formula; space group; case; functional; remark; result
AgBi2; P-3m1, #164; with the lattice vectors of HgBi2; mBEEF; doubtful; mean Fermi velocity 7.362 10⁵ m/s
NiAs-type scandium monotelluride; -; [1-100], [11-20] shear strain component = +0.75%; DFT-r2SCAN; doubtful; mean Fermi velocity 2.986 10⁵ m/s
Co2CuIn; P4/mmm, #123; -; DFT-r2SCAN; doubtful; mean Fermi velocity 3.853 10⁵ m/s
Ni3Ga; I4/mmm, #139; -; HISS; -; "mean Fermi velocity 5.592 10⁵ m/s; shear modulus (Hill average) 68.45 GPa; Young's modulus (Hill average) 184.9 GPa; elastic constant C11 295.5 GPa; elastic constant C12 125.0 GPa; elastic constant C13 196.0 GPa"
iron monosilicide (FeSi); Pm-3m, #221; -1% axial strain in the [001] direction; DFT (LDA); doubtful; mean Fermi velocity 1.779 10⁵ m/s
PdAuGa2; P4/mmm, #123; -; DFT-HSE06; doubtful; mean Fermi velocity 11.68 10⁵ m/s
In2Si; Fm-3m, #225; -; DFT-PBEsol; -; "mean Fermi velocity 9.189 10⁵ m/s; shear modulus (Hill average) 4.36 GPa; Young's modulus (Hill average) 12.72 GPa; elastic constant C11 62.54 GPa; elastic constant C12 45.30 GPa; elastic constant C44 2.66 GPa"
YHfPt2; P4/mmm; -; DFT-HSE06; -; mean Fermi velocity 6.324 10⁵ m/s
CsCl-type IrAl; -; -0.75% (111) biaxial strain; optB88-vdW; doubtful; mean Fermi velocity 3.786 10⁵ m/s
Mo2RhCo; P4/mmm, #123; -; DFT (LDA); -; "mean Fermi velocity 5.154 10⁵ m/s; shear modulus (Hill average) 152.2 GPa; Young's modulus (Hill average) 393.3 GPa; elastic constant C11 599.5 GPa; elastic constant C12 129.2 GPa; elastic constant C13 220.5 GPa"
WMoNi2; P4/mmm; -; DFT-HSE06; doubtful; mean Fermi velocity 5.885 10⁵ m/s
Bi2PS; R-3m; on the lattice of Bi2AsS; DFT-r2SCAN; -; mean Fermi velocity 7.990 10⁵ m/s
hcp elemental magnesium; P63/mmc, #194; -; TPSS; -; mean Fermi velocity 10.24 10⁵ m/s
Sc2ZrPd; P4/mmm, #123; +1% (001) biaxial strain; HSE12s; -; mean Fermi velocity 3.620 10⁵ m/s
RuCuPtAl; F-43m, #216; -; DFT (LDA); -; mean Fermi velocity 2.420 10⁵ m/s
VIrCoGa; F-43m, #216; -; DFT-r2SCAN; -; "mean Fermi velocity 1.520 10⁵ m/s; spin polarisation near the Fermi level 90.42 %; largest spin moment on one atom 1.617 μB"
vanadium(IV) telluride (VTe2); R3m, #160; -; LDA (VWN); -; mean Fermi velocity 2.138 10⁵ m/s
Pt2AuAl; P4/mmm, #123; -; DFT-PBEsol; doubtful; mean Fermi velocity 10.06 10⁵ m/s
lutetium polonide (LuPo); P63/mmc, #194; -; LDA+SOC; doubtful; mean Fermi velocity 3.902 10⁵ m/s
Y2IrZn; P4/mmm; -; r2SCAN+rVV10; doubtful; mean Fermi velocity 5.565 10⁵ m/s
AuInSn; R3m, #160; -; DFT-r2SCAN; doubtful; mean Fermi velocity 10.91 10⁵ m/s
HfTiRuFe; P4mm; -; DFT-r2SCAN; doubtful; mean Fermi velocity 3.538 10⁵ m/s
L12 Pt3Ag; Pm-3m, #221; -; DFT-r2SCAN; -; mean Fermi velocity 4.354 10⁵ m/s
iridium disulphide (IrS2); R-3m, #166; -; MN12-L; -; mean Fermi velocity 2.917 10⁵ m/s
WCo2Ni; P4/mmm, #123; +1.2% axial strain in the [001] direction; DFT-r2SCAN; -; "mean Fermi velocity 2.501 10⁵ m/s; energy relative to the unstrained cell 1.352 meV/atom; uniaxial stress, positive in tension 3.210 GPa"
Ba2CoAu; R3m, #160; with the lattice vectors of Ba2IrAu; DFT-PBEsol; doubtful; mean Fermi velocity 1.935 10⁵ m/s
LaGa2Sb; P4/mmm, #123; -; DFT-PBEsol; doubtful; mean Fermi velocity 6.164 10⁵ m/s
titanium (Ti); P6/mmm, #191; +1% axial strain along [0001] at fixed cross-section; DFT-r2SCAN; -; "mean Fermi velocity 2.201 10⁵ m/s; energy relative to the unstrained cell 1.468 meV/atom; uniaxial stress, positive in tension 2.622 GPa"
PbHgTe2; Amm2, #38; -; DFT (LDA); doubtful; mean Fermi velocity 4.353 10⁵ m/s
hcp platinum; P63/mmc, #194; -; SCAN+rVV10; doubtful; mean Fermi velocity 4.653 10⁵ m/s
HfNb2In; P4/mmm, #123; -; AM05; doubtful; mean Fermi velocity 2.784 10⁵ m/s
NbAu2; P6/mmm, #191; -4.5% (11-20) biaxial strain; rev-vdW-DF2; doubtful; mean Fermi velocity 5.411 10⁵ m/s